Computed values

Task: estimate the revTPSS result for ordered InP₀.₄As₀.₆ in Cm.
Answer: theoretical E_gap (HOMO-LUMO) 0.124 eV

Task: estimate the LDA result for PuOs₂Si₂ (100) in I4/mmm (d_slab = 8.2 Å).
Answer: theoretical bandgap energy 0.0 eV

Q: What does r2SCAN give for Hf₅In in P4/mmm?
A: The unit-cell parameter a is 3.139 Å, the cell length c is 13.55 Å, the mass per unit volume is 12.53 g/cm³, the mean nearest-neighbour (NN) spacing is 3.132 Å and the minimum distance between any two atoms is 3.129 Å.

Q: What does BEEF-vdW give for an oxygen substitutional on fluorine (site 1 of 3) in NiBF₅ in C2/c (1 out of 20) (remark: not the ground state)?
A: The total magnetic moment per cell is 9 μ_B and the highest spin moment of any atom is 1.811 μ_B.

Q: What does HSE06 give for a neutral sodium monovacancy in NaAu₃ZrTe₄ in P4̄3m (36-atom simulation cell)?
A: The theoretical maximum bandgap in the neighbourhood of the Fermi energy is 1.348 eV and the theoretical E_gap (HOMO-LUMO) is 0.000 eV.

Task: estimate the r²SCAN+rVV10 result for the (10-11) surface of Co2ZnSn4 in R-3m (3.6 Å film).
Answer: theoretical bandgap energy 0.0 eV

Task: estimate the PBEsol result for h-LiMnBO₃ (remark: not the ground state).
Answer: highest spin moment of any atom 4.156 μ_B

Q: What does rVV10 give for a neutral tin monovacancy in MgSn₂O₃ in Pmmn (24-site supercell, all Δμ = 0 relative to the elemental phases) (remark: doubtful)?
A: The formation energy is 2.4 eV.